DFT results

At the r²SCAN level, the point defect Mg<sub>i</sub><sup>0</sup> in orthorhombic Mg-Rh-In compound Mg<sub>2</sub>RhIn<sub>3</sub> (space group Pmma, #51) (simulation box of 24 atoms) shows an electronic density of states near the Fermi level (within about 0.4 eV) of 0.269 states/eV per atom.
According to MACE-MPA-0 (machine-learned potential), Mg2ZnBN3 (space group I4/mmm) has a V/N of 10.8 Å³/atom.
According to r²SCAN, Pb substituting for Sb in SbSnPS6 (space group R3) (1 in 4) has a unit-cell parameter a of 6.279 Å, a lattice parameter c of 17.32 Å, an average nearest-neighbor distance at the 6-coordinate dopant site of 2.884 Å and an atomic volume change ΔΩ/Ω<sub>0</sub> of 0.465 %.
At the HSE level, the point defect V<sub>Si</sub><sup>0</sup> in tugtupite (Na<sub>4</sub>BeAlSi<sub>4</sub>O<sub>12</sub>Cl) (simulation box of 46 atoms) shows a total magnetization of the cell of 4 μ_B and a largest atomic spin magnetic moment of 0.788 μ_B.
According to revTPSS, the (010) surface of monoclinic magnesium beryllium selenide (MgBe<sub>2</sub>Se<sub>3</sub>) (space group Cc, #9) (5.8 Å thick) (remark: doubtful: it includes the strain energy of another functional's geometry) has a surface energy σ of 0.52 J/m^2.
According to r²SCAN, hexagonal Ba-Sr-Ga-Sn compound Ba<sub>2</sub>Sr<sub>3</sub>Ga<sub>5</sub>Sn (space group P-6m2, #187) has an electronic density of states near the Fermi level (within about 0.4 eV) of 0.319 states/eV per atom.
According to HSE03, trigonal Au-Cu-In-Sn compound AuCu<sub>2</sub>InSn<sub>4</sub> (space group P-3m1, #164) has a calculated energy gap of 0.00 eV.
According to GGA-PBEsol, a (110) slab of Mg-Sc-Rh-Pd compound MgScRhPd (about 11 Å thick, with cadmium in place of the outermost magnesium) has an electronic density of states near the Fermi level (within about 0.2 eV) of 0.438 states/eV per atom.
According to HSE, the (111) surface of L12 TaRh3 (space group Pm-3m) (8.9 Å film) (remark: doubtful: it includes the strain energy of another functional's geometry) has a surface energy σ of 2.71 J/m^2.
At the HSE06+D3(BJ) level, a 2D sheet of monoclinic CuSO<sub>4</sub> (copper sulfate) (space group P2<sub>1</sub>/m, #11) (1 monolayer) (remark: not the ground state) shows a total magnetic moment per atom of 0.17 Bohr magnetons per atom.
According to r²SCAN+D3(BJ)-ATM, the (101) surface of Ti4VGa5 (space group P4/mmm) (8.1 Å film) (remark: doubtful: it includes the strain energy of another functional's geometry) has a surface energy σ of 2.12 J/m^2.
According to HISS+SOC, a 2D sheet of monoclinic tin zirconium bromide (SnZrBr<sub>6</sub>) (space group C2/m, #12) (layer count 2) has a calculated energy gap of 2.97 eV.
At the GGA-PBEsol level, tetragonal La-Sc compound La<sub>4</sub>Sc(101) surface (space group I4/mmm, #139) (7.2 Å thick) shows a work function φ of 2.92 eV.
According to MS1, the point defect V<sub>Se</sub><sup>0</sup> (site 1 of 2) in triclinic Hg4 S1 Se2 Te1 (space group P1, #1) (32-atom supercell, referenced to the pure elements) (remark: doubtful: it includes the strain energy of another functional's geometry) has an energy of formation of 1.12 eV.
According to MACE-MPA-0 (machine-learned potential), hexagonal Cu1 Ga1 Mg3 Pd1 Y3 (space group P-6, #174) has a G<sub>Hill</sub> of 26.23 GPa, an E<sub>Hill</sub> of 68.78 GPa, a C<sub>11</sub> of 91.69 GPa, a C<sub>12</sub> of 35.40 GPa, a C<sub>13</sub> of 54.91 GPa and a C<sub>33</sub> of 72.05 GPa.
At the rMS-RPBEl level, the point defect S<sub>Si</sub> (site 2 of 2) in β-B<sub>3</sub>Si (1 out of 8) shows a substitution energy E<sub>sub</sub> of -0.09 eV.
According to MGGAC, the point defect Ag<sub>Pd</sub> in trigonal PdTe<sub>2</sub> (palladium ditelluride) (space group P-3m1, #164) (1 out of 9) has an electronic density of states near the Fermi level (within about 0.4 eV) of 0.453 states/eV per atom.
According to GGA-PBEsol, rhombohedral Sc-Ir-Co-Ni compound Sc<sub>4</sub>IrCoNi<sub>2</sub>(11-20) surface (space group R-3m, #166) (11.1 Å thick) has a surface energy σ of 1.65 J/m^2.
According to r²SCAN, Cr substituting for Cu in CuCNS (space group P63mc) (1 in 8) has a unit-cell parameter a of 3.809 Å, a lattice parameter c of 11.00 Å, an avg. dopant–NN distance of 1.974 Å and an atomic volume change ΔΩ/Ω<sub>0</sub> of 1.972 %.
At the TASK level, In substituting for Tb in Ba2TbSbO6 (space group Fm-3m) (1 in 4) shows a total magnetization of the cell of 18 μ_B and a largest atomic spin magnetic moment of 5.825 μ_B.
At the PET-OMat-S (machine-learned potential) level, a neutral Se vacancy (site 2 of 4) in TaMo3Se4Te4 (space group P1) (24-atom cell, from the pure elements) (remark: doubtful: it includes the strain energy of another functional's geometry) shows an energy of formation of 2.85 eV.
At the PET-MAD-S 1.6 (machine-learned potential) level, a neutral C interstitial in Hf2SnSb3 (space group P-4m2) (24-atom cell, from the pure elements) shows an energy of formation of 1.31 eV.
According to GGA-PBEsol, Ag3O4 (space group P21/c) (remark: doubtful: two programs disagree under PBEsol) has a formation enthalpy of -0.12 eV/atom.
According to LDA, rhombohedral Co-Ni-Cu compound CoNiCu<sub>2</sub> (space group R3m, #160) has an electronic density of states near the Fermi level (within about 0.2 eV) of 0.917 states/eV per atom, a Fermi velocity averaged over the Fermi surface of 3.224 10⁵ m/s, a DOS spin polarization near E<sub>F</sub> of -61.30 % and a largest atomic spin magnetic moment of 1.514 μ_B.
According to EAM (force field), orthorhombic Ti-Ta-W compound TiTa<sub>6</sub>W<sub>5</sub> (space group Immm, #71) has a G<sub>Hill</sub> of 90.67 GPa, an E<sub>Hill</sub> of 238.6 GPa, a Poisson's ratio from the Hill-averaged bulk and shear moduli of 0.316, an aggregate compressional wave velocity V<sub>P</sub> of 4.487 km/s, a transverse acoustic velocity v<sub>T</sub> in polycrystalline form of 2.328 km/s and a θ<sub>D</sub> from the mean sound velocity of 301.8 K.
According to r²SCAN+SOC, the point defect Ge<sub>Zn</sub><sup>0</sup> (site 3 of 3) in orthorhombic iridium zinc germanide (Ir<sub>6</sub>Zn<sub>5</sub>Ge) (space group Cmmm, #65) (simulation box of 36 atoms) has an electronic density of states near the Fermi level (within about 0.4 eV) of 0.344 states/eV per atom.
According to r²SCAN, the (101) surface of Mg2Pt (space group I4/mcm) (10.5 Å film) has an average nearest-neighbor distance of 2.637 Å, a film thickness t from the outermost nuclear positions of 8.929 Å and a minimum nearest-neighbour distance of 2.573 Å.
According to GGA-PBEsol, the point defect V<sub>Mo</sub><sup>0</sup> (site 3 of 3) in tetragonal Nb-Mo-Al compound Nb<sub>3</sub>Mo<sub>9</sub>Al<sub>4</sub> (space group P-4m2, #115) (32-atom supercell, referenced to the pure elements) has an energy of formation of 3.05 eV.
According to r²SCAN, Pb substituting for Al in WAl12 (space group Im-3) (1 in 24) has a unit-cell parameter a of 7.617 Å, an average nearest-neighbor distance at the 11-coordinate dopant site of 2.952 Å and an atomic volume change ΔΩ/Ω<sub>0</sub> of 3.118 %.
At the r²SCAN level, Ni substituting for Si in zinc-blende SiGe (space group F-43m) (1 in 27) shows a unit-cell parameter a of 5.537 Å, an average nearest-neighbor distance at the 4-coordinate dopant site of 2.306 Å and an atomic volume change ΔΩ/Ω<sub>0</sub> of -0.461 %.
At the GGA-PBEsol level, the point defect V<sub>Te</sub><sup>0</sup> (next to 3 In and 3 Y) in rhombohedral yttrium indium telluride (YIn<sub>3</sub>Te<sub>4</sub>) (space group R-3m, #166) (32-atom supercell, referenced to the pure elements) shows an energy of formation of 2.65 eV.
At the HSE12 level, orthorhombic Bi1 Fe2 O8 Sb1 (space group Immm, #71) (remark: not the ground state) shows a largest atomic spin magnetic moment of 4.264 μ_B.